Calculated properties

We ran LAK on r²SCAN geometries on an O atom (bonded to 1 In and 3 Zn; 2.46 Å from the defect) at an O vacancy holding two H (charge 0; as two H on metals; the missing O was bonded to 1 In, 2 Ga and 1 Zn; nearest metals Ga at 1.8 Å, Ga at 2.1 Å, In at 2.1 Å, Zn at 2.6 Å and Zn at 3.6 Å) in In-Ga-Zn oxide (amorphous, 1:2:1 metal atomic ratio) (remark: such values missed their lab check; a learned potential made the glass) and found that its ¹⁷O quadrupole coupling constant (C_Q) is 1.53 MHz. We ran r2SCAN meta-GGA on an O atom (bonded to 3 In; to 4 In without the defect; 3.50 Å from the defect) at an O vacancy (charge +2; the missing O was bonded to 2 In and 1 Ga; nearest metals In at 2.4 Å, In at 2.5 Å, Ga at 3.0 Å, In at 3.2 Å and Ga at 3.4 Å) in amorphous InGaO_x (In/Ga = 3/1) (remark: such values missed their lab check; a learned potential made the glass) and found that its ¹⁷O quadrupole coupling constant (C_Q) is 2.78 MHz and its quadrupolar asymmetry parameter ηQ is 0.38. When an O atom (of a hydroxyl; neighbours In at 2.15 Å (which has 5 O), In at 2.17 Å (6 O), In at 2.35 Å (5 O); H at 0.986 Å; 0.99 Å from the defect) at interstitial H (charge -1; as a hydroxyl; nearest metals In at 2.4 Å, In at 2.5 Å, In at 2.6 Å, In at 2.7 Å and In at 2.9 Å) in In-Ga-Zn oxide (amorphous, 10:1:1 metal atomic ratio) is calculated with r2SCAN meta-GGA (remark: such values missed their lab check; a learned potential made the glass; the structure isn't a minimum in HSE06; it may ionize in a larger cell; metals trap two of the electrons, and in HSE06 such forms are almost never as stable as charge +1; includes a lasting rearrangement of the glass), the ¹⁷O quadrupole coupling constant (C_Q) is -5.37 MHz and the quadrupolar asymmetry parameter ηQ is 0.30. We ran HSE06 on r²SCAN geometries on an O atom (bonded to 1 In, 1 Ga and 2 Zn at 1.98 to 2.15 Å) in amorphous InGaZnO4 (cooled at 270 K/ps) (defect-free, quenched sample 6) (remark: such values missed their lab check; a learned potential made the glass) and found that its ¹⁷O quadrupole coupling constant (C_Q) is -2.75 MHz. We ran r2SCAN meta-GGA on an O atom (bonded to 2 Ga and 1 Zn at 1.82 to 2.06 Å) in amorphous GaZnO_x (Ga/Zn = 2/1) (melt-quench model no. 2, without defects) (remark: such values missed their lab check; a learned potential made the glass) and found that its ¹⁷O quadrupole coupling constant (C_Q) is 5.38 MHz and its quadrupolar asymmetry parameter ηQ is 0.86. When an O atom (bonded to 4 Zn at 1.92 to 2.09 Å) in In-Ga-Zn oxide (amorphous, 1:1:2 metal atomic ratio) (melt-quench model no. 2, without defects) is calculated with r²SCAN with semicore states (remark: such values missed their lab check; a learned potential made the glass), the ¹⁷O quadrupole coupling constant (C_Q) is 2.39 MHz. When an O atom (bonded to 2 In and 1 Ga; 3.06 Å from the defect) at interstitial H (charge -1; as H on metal; nearest metals In at 1.9 Å, In at 2.0 Å, In at 2.4 Å, Ga at 2.7 Å and Ga at 3.2 Å) in amorphous InGaO_x (In/Ga = 2/1) is calculated with LAK on r²SCAN geometries (remark: such values missed their lab check; a learned potential made the glass; usually not the lowest form at this charge), the ¹⁷O quadrupole coupling constant (C_Q) is 4.71 MHz. We ran r2SCAN meta-GGA on an O atom (bonded to 1 In and 3 Zn; 3.68 Å from the defect) at interstitial H (charge +1; as a hydroxyl; nearest metals Ga at 2.3 Å, Ga at 2.3 Å, Zn at 2.7 Å, In at 2.8 Å and Zn at 3.0 Å) in In-Ga-Zn oxide (amorphous, 2:1:2 metal atomic ratio) (remark: such values missed their lab check; a learned potential made the glass; the sign means little, as η is near 1) and found that its ¹⁷O quadrupole coupling constant (C_Q) is 2.55 MHz and its quadrupolar asymmetry parameter ηQ is 0.98. When an O atom (bonded to 2 In and 2 Ga; 3.02 Å from the defect) at an O vacancy holding one H (charge +1; as H on metal; the missing O was bonded to 4 Ga; nearest metals Ga at 1.8 Å, Ga at 2.0 Å, Ga at 2.2 Å, Ga at 2.2 Å and Ga at 3.3 Å) in amorphous In-Ga oxide (In:Ga = 1:2) is calculated with HSE06 on r²SCAN geometries (remark: such values missed their lab check; a learned potential made the glass), the ¹⁷O quadrupole coupling constant (C_Q) is -1.79 MHz. We ran HSE06 on r²SCAN geometries on an O atom (bonded to 2 In and 1 Ga; 2.68 Å from the defect) at an O vacancy holding one H (charge -1; as H on metal; the missing O was bonded to 2 In and 1 Ga; nearest metals Ga at 1.7 Å, In at 2.3 Å, In at 2.4 Å, Ga at 3.1 Å and In at 3.2 Å) in amorphous InGaO_x (In/Ga = 1/1) (remark: such values missed their lab check; a learned potential made the glass; metals trap two of the electrons, and in HSE06 such forms are almost never as stable as charge +1) and found that its ¹⁷O quadrupole coupling constant (C_Q) is 5.20 MHz. We ran LAK on r²SCAN geometries on an O atom (bonded to 2 In and 2 Zn at 2.06 to 2.37 Å) in In-Ga-Zn oxide (amorphous, 2:1:3 metal atomic ratio) (melt-quench model no. 2, without defects) (remark: such values missed their lab check; a learned potential made the glass) and found that its ¹⁷O quadrupole coupling constant (C_Q) is 2.41 MHz. We ran r2SCAN meta-GGA on an O atom (bonded to 2 Ga and 1 Zn; 3.81 Å from the defect) at interstitial H (charge -1; as H on metal; nearest metals Zn at 1.6 Å, Zn at 1.9 Å, Ga at 2.2 Å, Ga at 3.0 Å and Ga at 3.1 Å) in amorphous GaZnO_x (Ga/Zn = 1/1) (remark: such values missed their lab check; a learned potential made the glass; usually not the lowest form at this charge) and found that its ¹⁷O quadrupole coupling constant (C_Q) is 4.75 MHz and its quadrupolar asymmetry parameter ηQ is 0.31. When an O atom (bonded to 3 In and 1 Zn; 3.40 Å from the defect) at an O vacancy (charge +2; the missing O was bonded to 3 In; nearest metals In at 2.3 Å, In at 2.6 Å, In at 2.6 Å, Zn at 2.9 Å and In at 2.9 Å) in In-Ga-Zn oxide (amorphous, 5:1:3 metal atomic ratio) is calculated with r2SCAN meta-GGA (remark: such values missed their lab check; a learned potential made the glass), the ¹⁷O quadrupole coupling constant (C_Q) is -2.46 MHz and the quadrupolar asymmetry parameter ηQ is 0.30. We ran LAK on r²SCAN geometries on an O atom (bonded to 4 In; 3.50 Å from the defect) at an O vacancy (charge +2; the missing O was bonded to 3 In; nearest metals In at 2.1 Å, In at 2.2 Å, In at 2.6 Å, In at 2.7 Å and Zn at 3.6 Å) in amorphous In-Ga-Zn oxide (In:Ga:Zn = 3:1:2) (remark: such values missed their lab check; a learned potential made the glass) and found that its ¹⁷O quadrupole coupling constant (C_Q) is -2.27 MHz. When an O atom (bonded to 4 In; 3.23 Å from the defect) at an O vacancy (charge +2; the missing O was bonded to 3 In; nearest metals In at 2.2 Å, In at 2.6 Å, In at 2.7 Å, In at 3.4 Å and In at 3.7 Å) in In₂O₃ with an amorphous structure is calculated with LAK on r²SCAN geometries (remark: such values missed their lab check; a learned potential made the glass; includes a lasting rearrangement of the glass; the sign means little, as η is near 1), the ¹⁷O quadrupole coupling constant (C_Q) is -2.17 MHz. We ran r2SCAN meta-GGA on an O atom (bonded to 4 In; 3.02 Å from the defect) at an O vacancy holding two H (charge +2; as one H on metal and a hydroxyl; the missing O was bonded to 4 In; nearest metals In at 2.1 Å, In at 2.2 Å, In at 2.3 Å, In at 2.7 Å and In at 3.6 Å) in amorphous In-Ga-Zn oxide (In:Ga:Zn = 4:1:1) (remark: such values missed their lab check; a learned potential made the glass; includes a lasting rearrangement of the glass) and found that its ¹⁷O quadrupole coupling constant (C_Q) is 1.06 MHz and its quadrupolar asymmetry parameter ηQ is 0.80. When an O atom (bonded to 4 In at 2.15 to 2.27 Å) in amorphous InZnO_x (In/Zn = 1/1) (melt-quench model no. 1, without defects) is calculated with r²SCAN with semicore states (remark: such values missed their lab check; a learned potential made the glass), the ¹⁷O quadrupole coupling constant (C_Q) is -1.45 MHz. When an O atom (bonded to 2 Ga and 1 Zn at 1.80 to 2.01 Å) in In-Ga-Zn oxide (amorphous, 1:3:6 metal atomic ratio) (melt-quench model no. 3, without defects) is calculated with HSE06 on r²SCAN geometries (remark: such values missed their lab check; a learned potential made the glass; the sign means little, as η is near 1), the ¹⁷O quadrupole coupling constant (C_Q) is 5.69 MHz. We ran LAK on r²SCAN geometries on an O atom (bonded to 1 In and 2 Ga; 2.78 Å from the defect) at an O vacancy holding two H (charge 0; as two H on metals; the missing O was bonded to 1 In and 2 Ga; nearest metals Ga at 2.1 Å, Ga at 2.4 Å, In at 2.5 Å, Ga at 2.9 Å and Ga at 3.3 Å) in In-Ga-Zn oxide (amorphous, 1:4:1 metal atomic ratio) (remark: such values missed their lab check; a learned potential made the glass) and found that its ¹⁷O quadrupole coupling constant (C_Q) is 5.03 MHz. We ran r²SCAN with semicore states on an O atom (bonded to 3 In at 2.09 to 2.21 Å) in amorphous In-Ga-Zn oxide (In:Ga:Zn = 3:1:1) (defect-free, quenched sample 4) (remark: such values missed their lab check; a learned potential made the glass; the sign means little, as η is near 1) and found that its ¹⁷O quadrupole coupling constant (C_Q) is 1.63 MHz. When an O atom (bonded to 4 In at 2.12 to 2.27 Å) in amorphous InZnO_x (In/Zn = 2/1) (melt-quench model no. 1, without defects) is calculated with HSE06 on r²SCAN geometries (remark: such values missed their lab check; a learned potential made the glass), the ¹⁷O quadrupole coupling constant (C_Q) is 1.99 MHz. We ran r2SCAN meta-GGA on an O atom (bonded to 4 Zn; 3.80 Å from the defect) at interstitial H (charge -1; as a hydroxyl; nearest metals Zn at 2.4 Å, Ga at 2.5 Å, Zn at 2.5 Å, Zn at 2.5 Å and Ga at 3.0 Å) in amorphous GaZnO_x (Ga/Zn = 1/2) (remark: such values missed their lab check; a learned potential made the glass; metals trap two of the electrons, and in HSE06 such forms are almost never as stable as charge +1) and found that its ¹⁷O quadrupole coupling constant (C_Q) is 1.81 MHz and its quadrupolar asymmetry parameter ηQ is 0.78. We ran HSE06 on r²SCAN geometries on an O atom (bonded to 2 In and 1 Zn at 1.94 to 2.06 Å) in In-Ga-Zn oxide (amorphous, 4:2:3 metal atomic ratio) (melt-quench model no. 5, without defects) (remark: such values missed their lab check; a learned potential made the glass; the sign means little, as η is near 1) and found that its ¹⁷O quadrupole coupling constant (C_Q) is -5.76 MHz. We ran LAK on r²SCAN geometries on an O atom (of a hydroxyl; neighbours Ga at 1.89 Å (which has 4 O), Zn at 2.19 Å (5 O); H at 0.966 Å; 0.97 Å from the defect) at interstitial H (charge -1; as a hydroxyl; nearest metals Ga at 2.4 Å, Zn at 2.7 Å, Ga at 2.9 Å, In at 3.1 Å and In at 3.2 Å) in amorphous In-Ga-Zn oxide (In:Ga:Zn = 1:3:2) (remark: such values missed their lab check; a learned potential made the glass; metals trap two of the electrons, and in HSE06 such forms are almost never as stable as charge +1; includes a lasting rearrangement of the glass) and found that its ¹⁷O quadrupole coupling constant (C_Q) is -7.19 MHz and its quadrupolar asymmetry parameter ηQ is 0.63.